First-principles data

We ran r²SCAN on HSE06 geometries on Ge on Al's site next to Hf on Al's site in wurtzite AlN [P63mc] (charge -1, spin 1/2, about Cs symmetry, nucleus: N with 3 Al at 1.86 to 1.89 Å and 1 Hf at 2.11 Å, 2.11 Å from the atom with the most spin, mean of 2 alike) and found that its quadrupole coupling eQVzz/h of ¹⁴N is -0.82 MHz and its net spin on the atom (in its Voronoi cell) is 0.044 electrons.